Computed values

crystal  space group  method  result
cubic RhTa3  #223  r²SCAN  bare Drude plasma energy 3.75 eV; energy of the lowest plasmon mode 10.47 eV; αs (opaque sample) 35 %; visible light transmittance of a 10 nm film 10 %; interband ε2 averaged over 800–2500 nm 56
TiNb2Sn  P42/mmc  r²SCAN  bare Drude plasma energy 3.51 eV; unscreened plasma energy (minimum over polarisation directions) 3.46 eV; energy of the lowest plasmon mode 18.45 eV; localized surface plasmon resonance quality factor −ε1/ε2 at 633 nm 0.10; αs (opaque sample) 40 %; visible light transmittance of a 10 nm film 21 %